Computed values

| crystal | symmetry | case | theory | remark | result | experiment |
|---|---|---|---|---|---|---|
| IrCu2 | P-3m1, #164 | - | DFT-PBEsol | doubtful | mean Fermi velocity 4.009 10⁵ m/s | - |
| MgZnO2 | R-3m, #166 | +2.4% uniaxial strain along [0001], other dimensions held | DFT-PBE | - | hole mass (harmonic mean over directions) 1.093 m_e; energy relative to the unstrained cell 4.939 meV/atom; uniaxial stress, positive in tension 7.008 GPa | - |
| Si3GeN4SeO | P1, #1 | -0.75% biaxial strain in the (100) plane | revTPSS | - | mean electron mass 0.67 electron masses | - |
| ZnCu2 | I4/mmm, #139 | on the lattice of MgCu2 | vdW-DF-C09 | doubtful | mean Fermi velocity 11.36 10⁵ m/s | - |
| ScInAl2N4 | P3m1, #156 | at 3 GPa | MACE-MPA-0+D3(BJ) (machine-learned potential) | - | volume 12.3 Å³ per atom | - |
| BiIn2GaO6 | R3 | - | DFT (r2SCAN) | - | energy of formation -1.70 eV per atom | - |
| Sr2HfTiO6 | P4/mmm | -1.5% biaxial strain in the (001) plane | MACE-MPA-0 (machine-learned potential) | - | energy relative to the unstrained cell 7.136 meV/atom; mean in-plane stress, positive in tension -5.972 GPa | - |
| InAlAsSb | P3m1 | +1% uniaxial strain along [11-20], other dimensions held | PET-OMat-S+D3(BJ) (machine-learned potential) | - | energy relative to the unstrained cell 0.677 meV/atom; uniaxial stress, positive in tension 0.773 GPa | - |
| ThSb2 | P4/nmm | -0.75% biaxial strain in the (110) plane | PET-OMat-S (machine-learned potential) | - | energy relative to the unstrained cell 1.772 meV/atom; mean in-plane stress, positive in tension -1.255 GPa | - |
| HfSn3S8 | P-4m2 | at 3 GPa | PBE+D3(BJ) | - | volume 21.1 Å³ per atom | - |
| TaRhIr2 | P4/mmm, #123 | - | BLYP | - | density of states within about 0.2 eV of the Fermi level 0.403 states/eV per atom; mean Fermi velocity 6.285 10⁵ m/s | - |
| ZrGeO4 | I-4m2, #119 | - | DFT-PBEsol | - | calculated band gap 3.08 eV | - |
| WCr3O12 | Pm, #6 | on the lattice of WMo3O12 | rVV10 | doubtful | calculated band gap 0.63 eV | - |
| TiO2 | P6222 | - | DFT-PBE | - | shear modulus (Hill average) 14.22 GPa; Young's modulus (Hill average) 40.19 GPa; elastic constant C11 98.69 GPa; elastic constant C12 59.18 GPa; elastic constant C13 68.49 GPa | TiO2 (rutile, P42/mnm): shear modulus = 108.1 GPa (isotropic polycrystalline average), Young's modulus = 290 GPa |
| Pb2ZrTiO6 | Pmm2, #25 | +0.8% biaxial strain in the (001) plane | DFT-PBEsol | - | lattice constant a 4.044 Å; lattice constant b 8.004 Å; lattice constant c 4.216 Å; density 7.903 g/cm³; mean distance to the nearest neighbour 2.040 Å; shortest distance from Pb to its first shell of neighbours 2.475 Å | - |
| Pt3PdGeSi3 | Pm, #6 | +2% uniaxial strain along [100], other dimensions held | SevenNet-l3i5 (machine-learned potential) | - | energy relative to the unstrained cell 3.698 meV/atom; uniaxial stress, positive in tension 3.639 GPa | - |